Crystal	Space group	Functional	μe (AMSET, 600 K) [cm2/V·s]	Maximum n-type power factor at 600 K (AMSET) [μW/(cm K²)]	S (AMSET, ne = 10¹⁹ cm⁻³, T = 600 K) [uV/K]	ZT at optimal n-type doping (T = 600 K, assumed κL)	Electron mobility μe at 600 K along the second-highest-mobility axis (AMSET) [cm2/V·s]	Electron POP scattering rate at 600 K (undoped crystal) [per ps]
tetragonal Al2SiTe	I-42d, No. 122	AMSET without the carriers' screening of phonons (r²SCAN's bands fitted to HSE06's, with spin-orbit coupling)	81	28.5	-380	0.98	93	44.0